Crystal  Space group  System  Theory  Surface energy [J/m²]
W$_2$As$_3$  C2/m  (100)-oriented surface, terminated by As over As, As and W  r2SCAN  0.70